Calculations on CsYZnTe3 (No. 63) with r²SCAN yield a Debye mean of the sound speeds of 1.68 km/s, a highest sound speed in any direction of 3.49 km/s, a lowest sound speed in any direction of 0.98 km/s, an acoustic impedance of a polycrystal of 13.6 MRayl and a least lattice thermal conductivity at 300 K by Cahill's model of 0.29 W/(m K). With r²SCAN, we obtain for GaGeO3 (No. 162) a Debye mean of the sound speeds of 3.86 km/s, a highest sound speed in any direction of 7.59 km/s, a lowest sound speed in any direction of 2.68 km/s, an acoustic impedance of a polycrystal of 33.5 MRayl and a least lattice thermal conductivity at 300 K by Cahill's model of 1.17 W/(m K). With r²SCAN, we obtain for Cs2Te3 (No. 36) a Debye mean of the sound speeds of 1.31 km/s, a highest sound speed in any direction of 2.17 km/s, a lowest sound speed in any direction of 1.08 km/s, an acoustic impedance of a polycrystal of 9.5 MRayl and a least lattice thermal conductivity at 300 K by Cahill's model of 0.19 W/(m K). Calculations on NbCl4 (C2/m) with r2SCAN+rVV10 yield a Debye mean of the sound speeds of 1.90 km/s, a highest sound speed in any direction of 5.46 km/s, a lowest sound speed in any direction of 1.22 km/s, an acoustic impedance of a polycrystal of 10.5 MRayl and a least lattice thermal conductivity at 300 K by Cahill's model of 0.45 W/(m K).